amorphous form of InGaZnO4, Ga atom (with a share of the trapped electrons; neighbours O at 1.92, 1.96 and 1.97 Å; nearest metal Zn at 2.46 Å; 2.87 Å from the defect) at an O vacancy holding one H (charge -1; as H on metal; the missing O was bonded to 1 In, 2 Ga and 1 Zn; nearest metals Zn at 1.8 Å, Ga at 2.2 Å, Ga at 2.4 Å, In at 2.5 Å and Ga at 2.9 Å)
functional: LAK ΔSCF on r²SCAN geometries
remark: not checked against measurements; a learned potential made the glass; it may ionize in a larger cell; metals trap two of the electrons, and in HSE06 such forms are almost never as stable as charge +1; includes a lasting rearrangement of the glass; without the cell's charged background, about 0.2 eV higher per unit of positive charge
E_B(Ga 2p) − ⟨E_B(Ga 2p, defect-free film)⟩: -0.30 eV